Simulation summary

compound, system, functional, remark, result
decomposition of surface-bound Si3H8 to SiH3SiH2* and SiH3* on Ru/Si-terminated CsCl-type RuSi (110), -, harmonic transition-state theory on RPBE//rev-vdW-DF2, "a bond is so stretched that an adsorbate may be little more than its pieces; the barrier may be too low, as DFT didn't follow the whole path; it probably has a faster way to split", "log10 of the backward rate constant in s⁻¹ (300 °C, per site at unit coverages) 2.8"
gas-phase oxidative addition Ru(chd)(CO)2 + SiH2Cl2 → Ru(SiH2Cl)(chd)Cl(CO)2, "chd: 1,3-cyclohexadiene", ωB97X-D3(BJ), -, "activation entropy at 298 K and 1 bar (from separated reactants, singlet path) -196.2 J/(mol K); zero-point contribution to the activation enthalpy (from separated reactants, singlet path) 4.5 kJ/mol"